| Formula | Space group | Case | Functional | Remark | Result |
|---|---|---|---|---|---|
| SnO2 | P42/mnm, tetragonal | rutile-type, [100] uniaxial tension, all other stress components relaxed | DFT (r2SCAN) | - | volume change (at 1% tensile strain) 0.3 %; volume change (at 2.5% tensile strain) 0.6 %; volume change (at 5% tensile strain) 1.2 %; volume change (at 7.5% tensile strain) 1.8 %; volume change (at 10% tensile strain) 2.3 %; volume change (at 12.5% tensile strain) 2.9 % |
| InGaZnO4 | P2/m, monoclinic | Mg_Zn-F_i, ordered cations, spin moment of 2 μB in the +1 charge state and 1 μB in the 0 charge state, with the 0 state in a metastable geometry | DFT (r2SCAN) | the same atoms are lower as another defect; the spin is unsure; one charge would lose its carrier to a band; such values missed their lab check | relaxation energy (charge 0, from the geometry of charge +1) 0.39 eV |
| hydroxylated monoclinic HfO2(-111), with 2.3 terminal OH and 2.3 bridging OH per nm² | - | C atom (in C2H6Al; bonded to 3 H and Al, and to Hf of the surface) of the adsorbed product of the step O-H* + AlMe3 → O-AlMe2* + CH4, coverage 0.76 per nm² | HSE06 ΔSCF on r²SCAN+rVV10 geometries | not checked against measurements; the product may have lower forms | core-level C 1s binding-energy shift (relative to C bonded to 3 H and Al in gaseous AlMe3) -0.76 eV |
| Al at the Σ7 (0001) twist grain boundary in hcp Ru | - | substituting for Ru, 0.75 solute atoms per nm² | DFT (r2SCAN) | - | shortest Al-Ru distance 2.57 Å; Bader charge of the Al solute 1.95 e; expansion normal to the boundary, relative to the clean one 0.00 Å |
| Al7BN8 | Cm, monoclinic | point defect Ru_Al, ordered compound, not a random alloy, Wyckoff site 4b, 4 × N at d_avg = 1.90 Å | hybrid DFT (HSE06) | - | zero phonon line (electron capture at charge +1) 2.75 eV; relaxation energy (electron capture at charge +1) 0.90 eV; mean phonon energy (electron capture at charge +1) 82 meV; lower bound on the Huang Rhys factor (electron capture at charge +1) 11.0; classical barrier to nonradiative capture (electron capture at charge +1) 0.95 eV; emission peak if radiative (electron capture at charge +1) 1.85 eV |
| an adlayer of CH on Al-terminated D023-ZrAl3(110) | - | 1.47 nm² cell | RPBE//rev-vdW-DF2 | not checked against measurements; the surface itself rearranges; at best metastable in rev-vdW-DF2 | mean formation energy per adsorbate (12.2 per nm², against CH4(g) and H2(g)) 2.25 eV |
| clean (100)-oriented MgO surface | - | F atom (bonded to Mo; one of 2 alike) of intact adsorbed MoF6, surface coverage 0.71 nm⁻² | HSE06 ΔSCF on r²SCAN+rVV10 geometries | its lab check passed, but had no case like this; a bond of the surface opens; less sure, as electrons probably drifted into a level that the hole pulls down | core-level F 1s binding energy (from the vacuum level of the adsorbate-free surface, calibrated to one measured line) 689.42 eV |
| gas-phase protolysis Pt(MeCp)(CH3)2(NH2) + NH3 → Pt(MeCp)(CH3)(NH2)2 + CH4 | - | - | ωB97X-D3(BJ) | - | activation entropy at 298 K and 1 bar (from separated reactants, singlet path) -155.9 J/(mol K); zero-point contribution to the activation enthalpy (from separated reactants, singlet path) -6.3 kJ/mol |
| the reaction AlCl3* → AlCl2* + Cl* on Al/Ir-terminated IrAl(110) precovered with 9.8 F per nm² | - | 1.02 nm² cell | harmonic transition-state theory on RPBE//rev-vdW-DF2 | the layer has a lower arrangement that the search missed; the surface itself rearranges; counts from the reactant's rearranged layer; the search may have missed a lower arrangement of the layer; may include a further rebuilding of the surface; any barrier to entering the layer is left out; may be too fast, as any rise to the separated fragments isn't counted | log10 of the reaction probability per collision from the gas (300 °C, if the layer doesn't block it) 0.0 |
| HfZrO4 | Pc | La on Hf's site next to a vacancy of O, an ordered alloy, in its lowest form at each charge | DD-r²SCAN | not checked against measurements | transition level above valence band (+1/0) 4.25 eV; pressure coefficient of the transition level's height above the valence band (+1/0) 3 meV/GPa; pressure coefficient of the transition level's depth below the conduction band (+1/0) 11 meV/GPa |
| detachment of the CCHCHCHCH ring from Mo(cyclo[CCHCHCHCH])(CH2CHCH2)(CO)2* on Mo(321), with the ring and Mo(CH2CHCH2)(CO)2 both remaining adsorbed | - | - | harmonic transition-state theory on rev-vdW-DF2 | this method missed its lab check on barriers; an adsorbate's ring lies on the surface, and has nearly left its metal; the saddle has no imaginary mode on a rigid slab | log10 of the forward rate constant in s⁻¹ (200 °C) 4.8; log10 of the forward rate constant in s⁻¹ (300 °C) 6.3; log10 of the forward rate constant in s⁻¹ (400 °C) 7.3 |
| cleavage of Si2Cl6* to 2 SiCl3* on Si-terminated tetragonal MoSi2(112) at 4.8 nm⁻² Br precoverage | - | slab area 1.24 × 10⁻¹⁴ cm² per cell | r²SCAN+rVV10//rev-vdW-DF2 | the same calculation in rev-vdW-DF2 missed its lab check on clean surfaces' barriers; the surface itself rearranges; the layer rearranges into a higher form than its reference, and a lower one may exist; the barrier may be too low, as DFT didn't follow the whole path; DFT didn't follow the whole path | activation barrier from the adsorbed reactant 2.54 eV; energy of the transition state relative to the gas-phase reactant 2.12 eV |